First-principles data

* orthorhombic RhNiCoV [Pmmm]: r2SCAN permittivity at 633 nm (ε1) -4.1, permittivity at 633 nm (ε2) 53
* monoclinic Pd2Sr6N [P21/c]: r2SCAN states at the Fermi level 0.48 per eV per atom
* trigonal HfNaCsBr6 [P-31c]: r2SCAN+rVV10 volume 39 Å³/atom
* tetragonal NiCr4V5 [P4/mmm]: r2SCAN net moment 0.1 μB/atom